Computed values

- Ag2GaSScSe3 (space group P1): HISS shear modulus (Hill average) 14.41 GPa, Young's modulus (Hill average) 39.82 GPa, highest zone-centre vibration of the computed cell 359.5 cm⁻¹, energy of mixing from Ag2Ga2SSe3 and Ag2Sc2SSe3 in the C2 structure 7.882 meV/atom, Poisson's ratio (Hill average) 0.381, longitudinal speed of sound in a polycrystal 3.917 km/s
- Br3FH2Sc2 (space group P3m1): PET-MAD-S 1.6+D3(BJ) (machine-learned potential) shear modulus (Hill average) 24.87 GPa, Young's modulus (Hill average) 62.66 GPa, elastic constant C11 147.2 GPa, elastic constant C12 48.16 GPa, elastic constant C13 9.51 GPa, elastic constant C33 44.19 GPa
- lead pyroantimonate (Pb2Sb2O7) (space group Imma): MACE-MPA-0 (machine-learned potential) shear modulus (Hill average) 68.68 GPa, Young's modulus (Hill average) 175.9 GPa, Poisson's ratio (Hill average) 0.281, longitudinal speed of sound in a polycrystal 5.301 km/s, transverse speed of sound in a polycrystal 2.926 km/s, elastic Debye temperature 398.2 K
- Al6As5N (space group P31m): PET-OMat-S+D3(BJ) (machine-learned potential) shear modulus (Hill average) 43.40 GPa, Young's modulus (Hill average) 111.3 GPa, highest zone-centre vibration of the computed cell 594.6 cm⁻¹, energy of mixing from AlN and AlAs in the P63mc structure 87.16 meV/atom, Poisson's ratio (Hill average) 0.282, Vickers hardness (empirical estimate) 6.554 GPa
- AlAsGa2S3 (space group Cm): PBE0-1/3 shear modulus (Hill average) 28.54 GPa, Young's modulus (Hill average) 70.84 GPa, highest zone-centre vibration of the computed cell 514.7 cm⁻¹, Poisson's ratio (Hill average) 0.241, longitudinal speed of sound in a polycrystal 4.853 km/s, transverse speed of sound in a polycrystal 2.835 km/s
- Ca3O7Ti2 (space group I4/mmm): GGA-PBEsol shear modulus (Hill average) 92.30 GPa, Young's modulus (Hill average) 233.0 GPa, elastic constant C11 314.1 GPa, elastic constant C12 77.07 GPa, elastic constant C13 97.82 GPa
- GaAl4P5 (space group I-4m2): GFN1-xTB (tight binding) shear modulus (Hill average) 37.41 GPa, Young's modulus (Hill average) 94.60 GPa, elastic constant C11 124.2 GPa, elastic constant C12 27.08 GPa, elastic constant C13 49.99 GPa, elastic constant C33 99.96 GPa
- NbAlCo4 (space group F-43m): PET-OMat-S (machine-learned potential) shear modulus (Hill average) 71.08 GPa, Young's modulus (Hill average) 191.1 GPa, elastic constant C11 279.5 GPa, elastic constant C12 167.4 GPa, elastic constant C44 83.32 GPa, Poisson's ratio (Hill average) 0.344